Cs3Rb4KCl8 (space group R-3m) by r2SCAN with spin–orbit coupling => valence-band spin-splitting energy 0.00 meV, valence-band spin-splitting coefficient α 0.00 eV Å, conduction band spin-splitting energy 0.00 meV, k-linear conduction-band spin-splitting coefficient 0.00 eV Å
Sr3Ca7Ga4 (space group C2/m) by r²SCAN => cell volume per atom 33.7 Å³ per atom
La10Ge3Sb3 (space group P-62m) by r²SCAN => electron occupation of the 5d subshell per lanthanum atom 2.1, centre of gravity of the occupied La 5d states with respect to the Fermi energy -1.69 eV, electron occupation of the 4f subshell per lanthanum atom 0.1, centre of gravity of the occupied La 4f states with respect to the Fermi energy -1.41 eV, electron occupation of the 4s subshell per germanium atom 1.4, centre of gravity of the occupied Ge 4s states with respect to the Fermi energy -7.77 eV
ThRuAl (space group Pnma) by r²SCAN => ε″ (interband, 3 eV) 20, ε″ (interband, 5 eV) 11
Sr2CaSi2 (space group Immm) by r²SCAN => solar-weighted absorptance of an optically thick sample 57 %, visible light transmittance of a 10 nm film 25 %, width of the hyperbolic region 0.00 eV, average interband contribution to Im(ε) in the 800–2500 nm range 7.7
In (space group Cmcm) by r²SCAN => density of states at the Fermi level 0.44 per eV per atom
Zr2PdSi2 (space group C2/m) by r²SCAN => elastic tensor component C11 257 GPa, elastic tensor component C12 135 GPa, elastic tensor component C13 91.3 GPa, elastic tensor component C22 233 GPa, elastic tensor component C23 115 GPa, elastic tensor component C33 278 GPa
(H3O)ClO4 (space group P21/c) by r2SCAN+rVV10 => computed energy gap 6.55 eV
CeTiF6 (space group Immm) by HSE06 => largest sphere-integrated Ce moment magnitude 0.94 Bohr magnetons, largest sphere-integrated Ti moment magnitude 0.73 Bohr magnetons
Li2BeSiTe4 (space group I-4) by r2SCAN+rVV10 => convex hull distance ΔE_hull 7 meV per atom, E_coh 3.34 eV per atom, density ρ 4.30 g cm⁻³, formation energy E_f calculated with spin–orbit coupling (SOC) -0.582 eV per atom
LaPd2Au (space group P4/mmm) by r²SCAN => electron occupation of the 5d subshell per lanthanum atom 2.2, centre of gravity of the occupied La 5d states with respect to the Fermi energy -3.89 eV, electron occupation of the 4f subshell per lanthanum atom 0.2, centre of gravity of the occupied La 4f states with respect to the Fermi energy -3.38 eV, electron occupation of the 4d subshell per palladium atom 9.3, centre of gravity of the occupied Pd 4d states with respect to the Fermi energy -3.50 eV
CaAu2Ge2 (space group I4/mmm) by r²SCAN => smallest germanium–germanium separation d_min 2.43 Å, minimum gold–germanium bond distance d_min 2.61 Å, minimum calcium–germanium bond distance d_min 3.38 Å
La4Zn2InAl (space group R-3m) by r²SCAN => average atomic basin volume of lanthanum from Bader analysis 26.0 Å3, average atomic basin volume of zinc from Bader analysis 26.9 Å3, average atomic basin volume of indium from Bader analysis 36.0 Å3, average atomic basin volume of aluminum from Bader analysis 32.1 Å3
Ni2In-type MnNiGe by r²SCAN => resistivity–mean free path product along the worst axis 26.3 ×10⁻¹⁶ Ω m²
CuRhS2 (space group P21/m) by r2SCAN shifted to the HSE06 gap => computed energy difference ΔE (absorption onset minus band gap) 0.40 eV, energy at which direct absorption first reaches 10 per micrometre 2.11 eV, direct-transition absorption coefficient α(589 nm) 9.4 per μm, ideal solar cell efficiency for a 0.5 μm thick absorber with direct absorption only 16.9 %
CH6Cl6N3Sb (space group P21/c) by r2SCAN+rVV10 => minimum nitrogen–hydrogen bond distance d_min 1.01 Å, minimum carbon–nitrogen bond distance d_min 1.33 Å, minimum antimony–chlorine bond distance d_min 2.38 Å
Fe5Si3 (space group Pbam) by r²SCAN => resistivity–mean free path product along the worst axis 38.7 ×10⁻¹⁶ Ω m²
W6Mo5Cr (space group P-1) by r²SCAN => average atomic basin volume of tungsten from Bader analysis 16.4 Å3, average atomic basin volume of molybdenum from Bader analysis 15.1 Å3, average atomic basin volume of chromium from Bader analysis 11.5 Å3
Fe3OF5 (space group Pmn21) by HSE06 => computed energy gap 1.23 eV
GeTa2O6 (space group Cc) by r²SCAN => electric field gradient (EFG) Vzz at germanium nuclei -16.7 ×10²¹ V/m², electric field gradient asymmetry η at the germanium nucleus 0.27, absolute value of the nuclear quadrupole coupling constant of germanium 79.1 MHz, Ge NQR frequency ν_NQR (highest line) 13.1 MHz
Ca2ZnIn3 (space group Cm) by r²SCAN => elastic tensor component C11 77.1 GPa, elastic tensor component C12 27.4 GPa, elastic tensor component C13 27.8 GPa, elastic tensor component C22 94.0 GPa, elastic tensor component C23 34.0 GPa, elastic tensor component C33 74.5 GPa
Mg3Pd (space group P63cm) by r²SCAN => C_abs/V of a small sphere in water (400–700 nm) 24 μm²/μm³, C_abs/V of a small sphere in water (700–1350 nm) 2.9 μm²/μm³
Mn2RhTe6 (space group P-31m) by HSE06 => computed energy gap 0.00 eV
TlBa3RhO6 (space group R-3c) by r2SCAN shifted to the HSE06 gap => computed energy difference ΔE (absorption onset minus band gap) 0.69 eV, energy at which direct absorption first reaches 10 per micrometre 2.82 eV, direct-transition absorption coefficient α(589 nm) 0.00 per μm, ideal solar cell efficiency for a 0.5 μm thick absorber with direct absorption only 7.5 %